{"compound": "MgZn2Se3", "space_group": "Imm2", "method": "MACE-MPA-0 (machine-learned potential)", "softest optical mode frequency at q = 0 (negative if unstable) [1/cm]": 61.81}
{"compound": "SnSiS2Se2", "space_group": "P2/m", "method": "rev-vdW-DF2", "softest optical mode frequency at q = 0 (negative if unstable) [1/cm]": 91.90}
{"compound": "Na2MnN2", "space_group": "P-3m1", "method": "PBEsol", "softest optical mode frequency at q = 0 (negative if unstable) [1/cm]": -45.63}
{"compound": "TaHf2ScO8", "space_group": "I-4", "system": "under biaxial strain of +2% in the (001) plane", "method": "PBEsol", "softest optical mode frequency at q = 0 (negative if unstable) [1/cm]": 62.29, "orientationally averaged electronic relative permittivity εr,∞": 5.347, "n_avg (long-wavelength limit, mean over directions)": 2.312, "linear birefringence (e-ray index minus o-ray index)": -0.130}